[PBE+D3(BJ)] In5GaSe5S (Cm): mh* (harmonic average over directions) = 0.155 m₀
[DFT-PBEsol] Y2VPO8 (I-4m2) (remark: doubtful): mh* (harmonic average over directions) = 4.384 m₀
[WC] NaBiSeS (I41md) (remark: doubtful: the k-points may have missed a band edge, or a crossing of bands): mh* (harmonic average over directions) = 0.150 m₀
[optB88-vdW] SiGeCO2 (C2221) (remark: doubtful): mh* (harmonic average over directions) = 1.118 m₀